Formula & Symmetry & Case & Functional & Result \\
\hline
ordered Sc0.5Al0.5N & P4/mmm, No. 123 & - & DFT-PBEsol & lowest optical phonon at the zone centre (negative if imaginary) 190.1 cm⁻¹ \\
Cu3NiPt & R3m, No. 160 & +2% biaxial strain in the (0001) plane & DFT-PBEsol & lattice constant a 2.662 Å; lattice constant c 30.39 Å; density 11.87 g/cm³; mean distance to the nearest neighbour 2.504 Å; shortest distance from Pt to its first shell of neighbours 2.616 Å; longest distance from Pt to its first shell of neighbours 2.662 Å \\
Zn5CdSeTe5 & P3m1, No. 156 & +1.6% biaxial strain in the (11-20) plane & Stillinger-Weber (force field) & energy relative to the unstrained cell 3.834 meV/atom; mean in-plane stress, positive in tension 1.355 GPa \\
ordered Mg0.75Zn0.25S & C2/m, No. 12 & -1.2% biaxial strain in the (010) plane & DFT-PBEsol & volume 17 Å³/atom \\
rutile (titania) & - & +3.6% biaxial strain in the (001) plane, other dimensions held & GFN1-xTB (tight binding) & energy relative to the unstrained cell 19.31 meV/atom; mean in-plane stress, positive in tension 8.247 GPa \\
Cr2Nb3N5 & C2/m, No. 12 & - & DFT-PBEsol & calculated band gap 0.0 eV \\
Mg4Zr2SnSiN8 & P1 & - & SevenNet-0+D3(BJ) (machine-learned potential) & energy of formation -1.1 eV/atom \\
MgTi4O8 & R-3m & +1.6% biaxial strain in the (0001) plane & MACE-MPA-0 (machine-learned potential) & energy relative to the unstrained cell 5.576 meV/atom; mean in-plane stress, positive in tension 4.720 GPa \\